DFT results

In7AlP6As2 [Pm] was studied in DFT (PBE), where its me* equals 0.03 m₀.